| Compound | Symmetry | System | Functional | Remark | Result | observed |
|---|---|---|---|---|---|---|
| ZrSr2GeO6 | Pmm2 | - | PBE+D3(BJ) | - | mean atomic volume 12.8 A^3/atom | - |
| orthorhombic ruthenium diboride | - | - | r2SCAN | - | frequency of the lowest Γ-point optical mode (negative values denote imaginary frequencies) 138.4 1/cm | - |
| Hf2SSe2Te | P3m1 | - | optB86b-vdW | doubtful: it includes the strain energy of another functional's geometry | E_form -1.31 eV per atom | - |
| FeCo2Pd intermetallic | Pmmm | - | LDA | - | electronic DOS in a window of about ±0.2 eV centered on the Fermi energy 1.027 states/eV per atom; mean Fermi velocity ⟨vF⟩ 2.814 10⁵ m/s; spin polarization around the Fermi energy -56.93 %; maximum spin magnetic moment on a single atom 2.482 μ_B | - |
| AgCo3 intermetallic | Pmmm | - | PBEsol | - | calculated energy gap 0.00 eV | - |
| InGaTe2 | - | sheet | r2SCAN | doubtful | ionization potential (IP) 5.62 eV | - |
| tin monoxide | - | 2D sheet, uniaxial strain of +2% parallel to the shortest primitive vector | PBEsol | - | mean nearest-neighbour distance 2.217 Å; distance between the outermost atomic planes 2.356 Å; minimum first-shell distance around O 2.217 Å; distance from O to its farthest first-shell neighbor 2.237 Å; in-plane transverse strain -2.166 % | - |
| LiCuCl2 (lithium copper chloride) | R-3m | at 6 GPa | LDA | - | direction-averaged hole mass mh (harmonic mean) 1.362 m₀ | - |
| SnGeSi2O8 | Pmmm | - | MACE-MPA-0 (machine-learned potential) | - | E_form -2.19 eV per atom | - |
| Ge2SiN4 | Cc | -1.5% biaxial strain in the (001) plane | B3LYP | - | calculated energy gap 4.57 eV | - |
| wurtzite zinc oxide | - | uniaxially strained by -1.2% along [0001] | CHGNet 0.3.0 (machine-learned potential) | - | frequency of the lowest Γ-point optical mode (negative values denote imaginary frequencies) 99.00 1/cm | - |
| Y3Sc2In3N8 | Cm | - | PET-OMat-S (machine-learned potential) | - | E_form -1.04 eV per atom | - |
| AlGa2PAs2 | P3m1 | biaxially strained by -0.75% in the (11-20) plane | LDA | - | direction-averaged hole mass mh (harmonic mean) 0.152 m₀; strain energy per atom 1.299 meV/atom; average in-plane normal stress (+ tensile, − compressive) -1.284 GPa | - |
| 3C-gallium phosphide | - | biaxially strained by +2.4% in the (001) plane | GLLB-SC | - | direction-averaged hole mass mh (harmonic mean) 0.214 m₀ | unstrained GaP (F-43m): hole mass = 0.5 m_e (mean value) |
| FePd2Ni3 | P4mm | - | LDA | - | electronic DOS in a window of about ±0.2 eV centered on the Fermi energy 1.433 states/eV per atom; spin polarization around the Fermi energy -66.08 %; maximum spin magnetic moment on a single atom 2.651 μ_B | - |
| SnGe3Si12 | R3m | -1.5% biaxial strain in the (0001) plane | PBEsol | - | strain energy per atom 6.028 meV/atom; average in-plane normal stress (+ tensile, − compressive) -3.035 GPa | - |